| Compound | Case | Method | Remark | Result |
|---|---|---|---|---|
| amorphous HfO2 bearing 6.7 OH groups per square nanometer | N atom (bonded to 2 H and C, and to Hf of the surface) of intact adsorbed BuNH2, surface coverage 0.84 nm⁻² | PBEsol ΔSCF on r2SCAN+rVV10 geometries | its lab check passed, but had no case like this; one small patch, and a learned potential made the glass | core-level N 1s binding energy (from the vacuum level of the adsorbate-free surface, calibrated to one measured line) 404.46 eV |
| (0001) face of beta-Si3N4 bearing 6.0 NH2 and 6.0 NH species per square nanometre | surface N atom (bonded to 2 Si, and to In of the adsorbate; 1.4 Å below the adsorbate-free surface's top heavy atom) beside the adsorbed product of the step N-H* + InMe3 → N-InMe2* + CH4, surface coverage 0.67 nm⁻² | r2SCAN ΔSCF on r2SCAN+rVV10 geometries | its lab check passed, but had no case like this; the product may have lower forms | core-level N 1s binding energy (from the vacuum level of the adsorbate-free surface, calibrated to one measured line) 399.66 eV; core-level N 1s binding-energy shift (relative to the substrate's own line) -0.76 eV; initial-state part of the N 1s shift (relative to the substrate's own line) -0.54 eV; final-state (screening) part of the N 1s shift (relative to the substrate's own line) -0.22 eV |
| pristine p(2×2)-reconstructed Si(100) with buckled dimers | N atom (bonded to 2 C and Si, and to Si of the surface; one of 2 alike) of intact adsorbed SiH2(NMe2)2, surface coverage 0.85 nm⁻² | PBEsol ΔSCF on r2SCAN+rVV10 geometries | its lab check passed, but had no case like this; partly dissociated, with a bond stretched by over 18% | core-level N 1s binding energy (from the vacuum level of the adsorbate-free surface, calibrated to one measured line) 404.43 eV |
| clean α-Al2O3(0001) slab | N atom (bonded to H, N and C; donating an H bond to O) of intact adsorbed benzotriazole, surface coverage 0.73 nm⁻² | r2SCAN ΔSCF on r2SCAN+rVV10 geometries | its lab check passed, but had no case like this | core-level N 1s binding energy (from the vacuum level of the adsorbate-free surface, calibrated to one measured line) 405.87 eV |
| H_fcc/Ru(0001) at θ_H = 1 | N atom (bonded to H, 2 C and Hf) of intact adsorbed Hf(NMe2)4, surface coverage 0.99 nm⁻² | PBEsol ΔSCF on r2SCAN+rVV10 geometries | its lab check passed, but had no case like this; partly dissociated, with a bond stretched by over 18%; a bond of the surface opens | core-level N 1s binding energy (from the Fermi level, calibrated to one measured line) 399.31 eV |
| Si0.5Ge0.5(100)-(2×1), with one H on each dimer atom | N atom (in C2H6N; bonded to 2 C, and to Si of the surface) of reacted Sn(NMe2)4 (split into C6H18N3Sn (on Ge) and C2H6N (on Si)), coverage 0.82 per nm² | r2SCAN ΔSCF on r2SCAN+rVV10 geometries | its lab check passed, but had no case like this; one random arrangement of the alloy; other products may be lower | core-level N 1s binding energy (from the vacuum level of the adsorbate-free surface, calibrated to one measured line) 402.79 eV |
| clean TiN(100) | N atom (in C2H6N; bonded to 2 C, and to Ti of the surface) of the adsorbed product of the step HfCp(NMe2)3 → Hf(C5H5)(NMe2)2* + NMe2*, surface coverage 0.86 nm⁻² | PBEsol ΔSCF on r2SCAN+rVV10 geometries | its lab check passed, but had no case like this; the program warned about the relaxation's electronic state; the product may have lower forms; the hole is probably overscreened in this small cell | core-level N 1s binding energy (from the Fermi level, calibrated to one measured line) 398.06 eV; core-level N 1s binding-energy shift (relative to the substrate's own line) 0.62 eV |
| silanol-terminated SiO2 (α-cristobalite, (101) face) with 4.9 single ≡Si–OH sites per nm² | N atom (in C4H13HfN2O; bonded to 2 C and Hf; one of 2 alike) of the adsorbed product of the step O-Hf(C5H5)(NMe2)2* + H2O → O-Hf(NMe2)2(OH)* + CpH (earlier: HfCp(NMe2)3 binds at O-H and loses NMe2 as HNMe2), surface coverage 0.61 nm⁻² | r2SCAN ΔSCF on r2SCAN+rVV10 geometries | its lab check passed, but had no case like this; the product may have lower forms | core-level N 1s binding energy (from the vacuum level of the adsorbate-free surface, calibrated to one measured line) 403.57 eV |
| bare Ir(111) | N atom (bonded to 3 H, and to Ir of the surface) of intact adsorbed NH3, coverage 0.98 per nm² | PBEsol ΔSCF on r2SCAN+rVV10 geometries | - | core-level N 1s binding energy (from the Fermi level, calibrated to one measured line) 400.06 eV |
| clean AlN(10-10) | N atom (bonded to 2 C and Si) of intact adsorbed SiH(NMe2)3, surface coverage 1.08 nm⁻² | HSE06 ΔSCF on r2SCAN+rVV10 geometries | its lab check passed, but had no case like this; at best metastable, as a reacted form is lower | core-level N 1s binding energy (from the vacuum level of the adsorbate-free surface, calibrated to one measured line) 405.18 eV; core-level N 1s binding-energy shift (relative to the substrate's own line) 4.06 eV |
| monoclinic HfO2(010) between TiN(001) electrodes | N atom (bonded to 6 Ti at 2.10 to 2.12 Å; 4.2 Å into the electrode from the electrode's outer plane) in a stack | r2SCAN ΔSCF | atoms' shifts narrowly missed their lab check; one small model of the interface; the stack has a lower, rebuilt form | core-level N 1s binding energy (from the Fermi level, calibrated to one measured line) 397.03 eV; core-level N 1s binding-energy shift (relative to the mean line inside the electrode) 0.00 eV |
| bare (110)-oriented molybdenum surface | N atom (bonded to 2 C and Ta, and to Mo of the surface; one of 3 alike) of intact adsorbed Ta(NMe2)5, surface coverage 0.89 nm⁻² | r2SCAN ΔSCF on r2SCAN+rVV10 geometries | its lab check passed, but had no case like this; partly dissociated, with a bond stretched by over 18%; at best metastable, as a reacted form is lower | core-level N 1s binding energy (from the Fermi level, calibrated to one measured line) 398.55 eV |
| bare Cu(111) | N atom (bonded to 2 N, and to Cu of the surface) of intact adsorbed benzotriazole, coverage 1.14 per nm² | RPBE ΔSCF on r2SCAN+rVV10 geometries | its lab check passed, but had no case like this | core-level N 1s binding energy (from the Fermi level, calibrated to one measured line) 399.97 eV |
| bare CoSi2(111), ending in a Si-Co-Si trilayer | N atom (bonded to 3 C, and to Si of the surface) of intact adsorbed NMe3, coverage 0.91 per nm² | r2SCAN ΔSCF on r2SCAN+rVV10 geometries | its lab check passed, but had no case like this | core-level N 1s binding energy (from the Fermi level, calibrated to one measured line) 400.59 eV |
| nitrided SiO2 layer on (001)-oriented Si | N atom (bonded to 1 H at 1.01 Å and 2 Si at 1.70 to 1.71 Å; 1.9 Å into the amorphous SiO2 from the interface) in a stack | PBEsol ΔSCF on HSE06 geometries | atoms' shifts narrowly missed their lab check; one small model of the interface | core-level N 1s binding energy (from the valence band maximum of Si, calibrated to one measured line) 398.25 eV |
| bare NiSi(010), in the setting Pnma, whose b is the shortest axis | N atom (in C6H18N3Si; bonded to 2 C and Si; N-C 1.45 Å, N-Si 1.72 Å) of reacted SiH(NMe2)3 (split into C6H18N3Si (on Si) and H (on Ni)), coverage 0.89 per nm² | r2SCAN ΔSCF on r2SCAN+rVV10 geometries | its lab check passed, but had no case like this; the thin slab distorts; the surface is metastable, as it has a lower form; other products may be lower; the hole is probably overscreened in this small cell | core-level N 1s binding energy (from the Fermi level, calibrated to one measured line) 399.22 eV |